| Formula | System | Method | Remark | Encounter complex energy relative to the infinitely separated molecule and glass [eV] |
|---|---|---|---|---|
| non-crystalline As<sub>2</sub>Se<sub>3</sub> | reaction As-Se + NH3 → As-NH2 + H-Se of one molecule with one As-Se bond, local geometry of one site selected for a low transition state: As–Se 2.46 Å, As–Se–As 91°, 3 Se nearest neighbours at the attacked As, 2 As at the leaving Se | r2SCAN on r2SCAN+rVV10 geometries | not checked against measurements; a learned potential made the glass | -0.05 |
| OSG network (SiCOH) of composition Si<sub>32</sub>C<sub>16</sub>O<sub>48</sub>H<sub>32</sub> whose bridging units are 25% CH<sub>2</sub> | reaction Si-C + HBr → Si-Br + H-C of one molecule with one Si-C bond, attack on Si bonded to 3 O and 1 C, cleaving one typical 1.84 Å bond to C that carries 2 H and 2 Si, at 110°, 110° and 110° to that bond | rev-vdW-DF2 on r2SCAN+rVV10 geometries | not checked against measurements; the glass is a bond-switching model | -0.53 |
| non-crystalline GeSe<sub>2</sub> | reaction Se-Se + HCl → Se-Cl + H-Se of one molecule with one Se-Se bond, at one 2.44 Å bond picked as typical, with the attacked Se bonded to 1 Ge and 1 Se, and the leaving Se to 1 Ge and 1 Se at an angle of 93° to the bond | PBE0-D3(BJ) on r2SCAN+rVV10 geometries | not checked against measurements; a learned potential made the glass | -0.49 |
| organosilicate glass (SiCOH) with one methyl group to three Si (modelled as Si30C10O55H30) | reaction Si-O + H2S → Si-SH + H-O of one molecule with one Si-O bond, at one 1.62 Å bond picked as typical, with the attacked Si bonded to 4 O, and the leaving O to 2 Si at an angle of 136° to the bond | r2SCAN on r2SCAN+rVV10 geometries | not checked against measurements; the glass is a bond-switching model | -0.16 |